Sr2MgAg4Sn3 (P-4m2) was studied in DFT (r2SCAN), where its average partial charge on strontium by Bader partitioning equals 1.41 e, its average partial charge on magnesium by Bader partitioning equals 1.42 e, its average partial charge on silver by Bader partitioning equals -0.79 e and its average partial charge on tin by Bader partitioning equals -0.36 e. Within r2SCAN+rVV10, C<sub>18</sub>H<sub>20</sub>CuN<sub>4</sub>O<sub>6</sub> (P-1) is found to have an average partial charge on nitrogen by Bader partitioning of -0.96 e, an average partial charge on hydrogen by Bader partitioning of 0.13 e, an average partial charge on copper by Bader partitioning of 1.15 e, an average partial charge on carbon by Bader partitioning of 0.37 e and an average partial charge on oxygen by Bader partitioning of -1.09 e. Within DFT (r2SCAN), Ba<sub>3</sub>MgIn<sub>3</sub> (C2/m) is found to have an average partial charge on barium by Bader partitioning of 1.13 e, an average partial charge on magnesium by Bader partitioning of 1.04 e and an average partial charge on indium by Bader partitioning of -1.48 e. MgPtZn4 (F-43m) was studied in DFT (r2SCAN), where its average partial charge on magnesium by Bader partitioning equals 1.64 e, its average partial charge on platinum by Bader partitioning equals -1.41 e and its average partial charge on zinc by Bader partitioning equals -0.06 e. Within DFT (r2SCAN), MnPa<sub>2</sub>Se<sub>6</sub> (P2<sub>1</sub>/c) is found to have an average partial charge on manganese by Bader partitioning of 1.13 e, an average partial charge on protactinium by Bader partitioning of 2.15 e and an average partial charge on selenium by Bader partitioning of -0.90 e. NbFe<sub>2</sub>Ni<sub>9</sub> (P4/mmm) was studied in DFT (r2SCAN), where its average partial charge on niobium by Bader partitioning equals 1.27 e, its average partial charge on iron by Bader partitioning equals 0.54 e and its average partial charge on nickel by Bader partitioning equals -0.26 e. Within DFT (r2SCAN), Ag<sub>6</sub>In<sub>5</sub>Ga (Immm) is found to have an average partial charge on silver by Bader partitioning of -0.19 e, an average partial charge on indium by Bader partitioning of 0.22 e and an average partial charge on gallium by Bader partitioning of -0.01 e. Within r2SCAN+rVV10, SrIn<sub>2</sub>SnBi<sub>2</sub> (Pmc2<sub>1</sub>) is found to have an average partial charge on strontium by Bader partitioning of 1.36 e, an average partial charge on indium by Bader partitioning of 0.12 e, an average partial charge on tin by Bader partitioning of -0.19 e and an average partial charge on bismuth by Bader partitioning of -0.70 e. Ca<sub>3</sub>SbO<sub>6</sub> (R-3) was studied in DFT (r2SCAN), where its average partial charge on calcium by Bader partitioning equals 1.60 e, its average partial charge on antimony by Bader partitioning equals 3.05 e and its average partial charge on oxygen by Bader partitioning equals -1.31 e. V3NiAu (I4mm) was studied in DFT (r2SCAN), where its average partial charge on vanadium by Bader partitioning equals 0.47 e, its average partial charge on nickel by Bader partitioning equals -0.50 e and its average partial charge on gold by Bader partitioning equals -0.91 e. Within DFT (r2SCAN), TlCrS<sub>2</sub> (R3m) is found to have an average partial charge on thallium by Bader partitioning of 0.59 e, an average partial charge on chromium by Bader partitioning of 1.41 e and an average partial charge on sulfur by Bader partitioning of -1.00 e. Ti<sub>2</sub>CoGa<sub>3</sub> (P6<sub>3</sub>/mmc) was studied in DFT (r2SCAN), where its average partial charge on titanium by Bader partitioning equals 1.18 e, its average partial charge on cobalt by Bader partitioning equals -0.71 e and its average partial charge on gallium by Bader partitioning equals -0.55 e. Ir7Si (Fm-3m) was studied in DFT (r2SCAN), where its average partial charge on iridium by Bader partitioning equals -0.15 e and its average partial charge on silicon by Bader partitioning equals 1.05 e. Within r2SCAN+U, La<sub>2</sub>ZnCrO<sub>6</sub> (P-1) is found to have an average partial charge on lanthanum by Bader partitioning of 2.16 e, an average partial charge on zinc by Bader partitioning of 1.38 e, an average partial charge on chromium by Bader partitioning of 2.06 e and an average partial charge on oxygen by Bader partitioning of -1.29 e. double perovskite lead manganese tungstate (Pnma) was studied in r2SCAN+U, where its average partial charge on lead by Bader partitioning equals 1.41 e, its average partial charge on manganese by Bader partitioning equals 1.59 e, its average partial charge on tungsten by Bader partitioning equals 3.14 e and its average partial charge on oxygen by Bader partitioning equals -1.26 e. Fr<sub>2</sub>NaRh<sub>3</sub>F<sub>12</sub> (R-3m) was studied in DFT (r2SCAN), where its average partial charge on francium by Bader partitioning equals 0.96 e, its average partial charge on sodium by Bader partitioning equals 0.91 e, its average partial charge on rhodium by Bader partitioning equals 1.69 e and its average partial charge on fluorine by Bader partitioning equals -0.66 e. Sm<sub>2</sub>RuGe<sub>2</sub> (C2/m) was studied in DFT (r2SCAN), where its average partial charge on samarium by Bader partitioning equals 1.41 e, its average partial charge on ruthenium by Bader partitioning equals -0.91 e and its average partial charge on germanium by Bader partitioning equals -0.95 e. Within DFT (r2SCAN), Ba<sub>3</sub>AcIr<sub>2</sub>O<sub>9</sub> (P6<sub>3</sub>/mmc) is found to have an average partial charge on barium by Bader partitioning of 1.61 e, an average partial charge on actinium by Bader partitioning of 2.22 e, an average partial charge on iridium by Bader partitioning of 1.81 e and an average partial charge on oxygen by Bader partitioning of -1.19 e. YCr<sub>2</sub>O<sub>6</sub> (P-31m) was studied in r2SCAN+U, where its average partial charge on yttrium by Bader partitioning equals 2.34 e, its average partial charge on chromium by Bader partitioning equals 2.13 e and its average partial charge on oxygen by Bader partitioning equals -1.10 e. Within DFT (r2SCAN), Co<sub>4</sub>Ni<sub>7</sub>Pt (P-1) is found to have an average partial charge on cobalt by Bader partitioning of 0.19 e, an average partial charge on nickel by Bader partitioning of 0.00 e and an average partial charge on platinum by Bader partitioning of -0.74 e. Within DFT (r2SCAN), MnNiAs (P-62m) is found to have an average partial charge on manganese by Bader partitioning of 0.91 e, an average partial charge on nickel by Bader partitioning of -0.05 e and an average partial charge on arsenic by Bader partitioning of -0.85 e. Zr2PdAu (P4/mmm) was studied in DFT (r2SCAN), where its average partial charge on zirconium by Bader partitioning equals 1.35 e, its average partial charge on palladium by Bader partitioning equals -1.16 e and its average partial charge on gold by Bader partitioning equals -1.53 e. TlGdSiS<sub>4</sub> (P2<sub>1</sub>) was studied in r2SCAN+rVV10, where its average partial charge on thallium by Bader partitioning equals 0.70 e, its average partial charge on gadolinium by Bader partitioning equals 1.96 e, its average partial charge on silicon by Bader partitioning equals 2.70 e and its average partial charge on sulfur by Bader partitioning equals -1.34 e. CsAlS<sub>3</sub> (Cc) was studied in r2SCAN+rVV10, where its average partial charge on cesium by Bader partitioning equals 0.84 e, its average partial charge on aluminum by Bader partitioning equals 2.34 e and its average partial charge on sulfur by Bader partitioning equals -1.06 e. Within r2SCAN+rVV10, Cs<sub>2</sub>LiCaBr<sub>5</sub> (Cmc2<sub>1</sub>) is found to have an average partial charge on cesium by Bader partitioning of 0.84 e, an average partial charge on lithium by Bader partitioning of 0.90 e, an average partial charge on calcium by Bader partitioning of 1.57 e and an average partial charge on bromine by Bader partitioning of -0.83 e. Within r2SCAN+U, FrMn<sub>2</sub>P<sub>6</sub>O<sub>18</sub> (C2/m) is found to have an average partial charge on francium by Bader partitioning of 0.95 e, an average partial charge on manganese by Bader partitioning of 1.82 e, an average partial charge on phosphorus by Bader partitioning of 3.89 e and an average partial charge on oxygen by Bader partitioning of -1.55 e. TlCe2CuS4 (Cmcm) was studied in DFT (r2SCAN), where its average partial charge on thallium by Bader partitioning equals 0.67 e, its average partial charge on cerium by Bader partitioning equals 1.85 e, its average partial charge on copper by Bader partitioning equals 0.47 e and its average partial charge on sulfur by Bader partitioning equals -1.21 e. LaSc<sub>5</sub>In<sub>6</sub> (Immm) was studied in DFT (r2SCAN), where its average partial charge on lanthanum by Bader partitioning equals 1.01 e, its average partial charge on scandium by Bader partitioning equals 1.34 e and its average partial charge on indium by Bader partitioning equals -1.28 e. Within DFT (r2SCAN), Zr<sub>2</sub>V<sub>3</sub>Fe (P6<sub>3</sub>/mmc) is found to have an average partial charge on zirconium by Bader partitioning of 1.07 e, an average partial charge on vanadium by Bader partitioning of -0.20 e and an average partial charge on iron by Bader partitioning of -1.55 e. Within DFT (r2SCAN), Ca5Au5Zn2 (C2/m) is found to have an average partial charge on calcium by Bader partitioning of 1.41 e, an average partial charge on gold by Bader partitioning of -1.36 e and an average partial charge on zinc by Bader partitioning of -0.12 e. CaCr<sub>2</sub>(PO<sub>4</sub>)<sub>2</sub> (P-1) was studied in r2SCAN+U, where its average partial charge on calcium by Bader partitioning equals 1.68 e, its average partial charge on chromium by Bader partitioning equals 1.52 e, its average partial charge on phosphorus by Bader partitioning equals 3.87 e and its average partial charge on oxygen by Bader partitioning equals -1.56 e. Within DFT (r2SCAN), HfIrPt (Cmcm) is found to have an average partial charge on hafnium by Bader partitioning of 1.95 e, an average partial charge on iridium by Bader partitioning of -0.75 e and an average partial charge on platinum by Bader partitioning of -1.21 e.